S4Sn3Te4Ti [C2], +1.5% (100) biaxial strain by PET-MAD-S 1.6 (machine-learned potential) => average volume per atom 28.1 Å³/atom
Mo2P [I4/mcm] by DFT (r2SCAN) => average volume per atom 14.0 Å³/atom
Ca3CuPd [P21/m] by PET-OMAD-S (machine-learned potential) => average volume per atom 25.0 Å³/atom
BPd6Sc2 [Fm-3m] by DFT (r2SCAN) => average volume per atom 15.0 Å³/atom
CdIn4La4Li3Mg4 [P-43m] by hybrid DFT (HSE06) => average volume per atom 25.5 Å³/atom
C4H6N4O3Se2 [P-1], -0.8% (100) biaxial strain by r²SCAN+D3(BJ)-ATM => average volume per atom 11.1 Å³/atom
HfSiTi [P4/nmm] by HISS => average volume per atom 17.6 Å³/atom
Hf4STe9Zr [Cm] by rVV10 => average volume per atom 30.7 Å³/atom